First-principles data

Formula; Case; Functional; Remark; Result
N vacancy with added 2 H near the interface of pseudomorphic Al0.25Ga0.75N on GaN(0001); 1.6 Å into the GaN from interface 1, the Ga face, (0001), of GaN against Al0.25Ga0.75N; HSE06; "one site in one model; shallow levels aren't counted; the passivant doesn't stay bonded at the defect; its depth differs with its charge"; "lowest-energy charge state with the Fermi level at the GaN valence band edge 3 e; stable charge state for the Fermi level at the GaN conduction band minimum 1 e"
β-ZrF4(100) with one added ZrF4 unit; reaction Zr* + 4 F* + 4 HI(g) → ZrI4(g) + 4 HF(g) at the added Zr atom (originally bonded to 6 F), 1.54 nm² cell; r²SCAN+rVV10; this method missed its lab check on which materials etch; overall ΔE per removed atom 3.18 eV
gaseous AsFCl2; name: dichlorofluoroarsine; binary-encounter-Bethe (BEB) theory on G0W0 levels//ωB97X-D3(BJ); not checked against measurements; "ionization rate constant K_iz for Maxwellian electrons at T_e = 2 eV 1.6e-16 m³/s; ionization rate constant K_iz for Maxwellian electrons at T_e = 3 eV 1.6e-15 m³/s; ionization rate constant K_iz for Maxwellian electrons at T_e = 5 eV 1.3e-14 m³/s; ionization rate constant K_iz for Maxwellian electrons at T_e = 10 eV 7.1e-14 m³/s"
CH₃N* → CH₂N* + H* on Al/Ru-terminated RuAl(110); -; optB88-vdW//rev-vdW-DF2; not checked against measurements; reaction energy with each species adsorbed separately -0.17 eV
gas-phase dissociative ionization e⁻ + RhCp(vtms) → RhCp + SiMe3(vinyl)⁺ + 2 e⁻; vtms: vinyltrimethylsilane; B2GP-PLYP-D3(BJ)//ωB97X-D3(BJ); not checked against measurements; 0 K thermochemical limit for the reaction 11.84 eV
Sc-terminated ScSi(010) surface covered by a layer of F atoms; axes c < a < b, 10.3 F atoms/nm²; r²SCAN+rVV10 on rescaled rev-vdW-DF2 geometries; the same calculation in rev-vdW-DF2 missed its lab check on pure metals; per-F average adsorption energy relative to gaseous HF minus one-half gaseous H₂, negative if exothermic -2.18 eV
CH₃OH* dissociation into CH₃* and OH* on Ru(0001) with 5.9 preadsorbed CO per nm²; 1.02 nm² cell; harmonic transition-state theory on optB88-vdW//rev-vdW-DF2; the same calculation in rev-vdW-DF2 missed its lab check on clean surfaces' barriers; "log10 k_fwd (s⁻¹) at 200 °C -4.5; log10 k_fwd (s⁻¹) at 300 °C -1.3; log10 k_fwd (s⁻¹) at 400 °C 0.9; common logarithm of the rate constant of the back reaction in s⁻¹ per site, at 300 °C and unit coverages -7.8; common logarithm of the reaction probability per surface collision from the gas phase at 300 °C, layer blocking not included -9.4"
amorphous phase of In-Ga-Zn-O with 1:2:1 cation stoichiometry; "In atom (neighbours O at 2.14, 2.15, 2.19 and 2.25 Å; H at 1.76 Å; nearest metal Ga at 3.22 Å; 1.76 Å from the defect) at an O vacancy holding one H (charge -1; as H on metal; the missing O was bonded to 1 In, 1 Ga and 1 Zn; nearest metals Zn at 1.7 Å, Ga at 1.9 Å, In at 2.6 Å, Ga at 3.0 Å and Ga at 3.4 Å)"; r2SCAN; "such values missed their lab check, which had only other elements; a learned potential made the glass; it may ionize in a larger cell; metals trap two of the electrons, and in HSE06 such forms are almost never as stable as charge +1"; "¹¹⁵In NMR quadrupolar coupling parameter C_Q -328 MHz; η_Q 0.49"